{"compound": "isolated Mo adatom on single-layer WSe2", "method": "r²SCAN+rVV10", "shortest adatom–Se bond length at the global-minimum site [angstrom]": 2.84, "adsorption height at the most stable site, measured from the clean surface's topmost atom [angstrom]": 2.11, "Bader charge at the preferred adsorption site [e]": 0.34, "magnitude of the adatom's Hirshfeld magnetic moment (spin only) at the lowest-energy site [μ_B]": 5.02}